Simulation summary

We ran LDA on Fe2CoAl4 (No. 139) (remark: doubtful: the average over energy may be far from the value at the Fermi level itself, and can even change the other way) and found that its density of states within about 0.4 eV of the Fermi level is 0.761 states/eV per atom.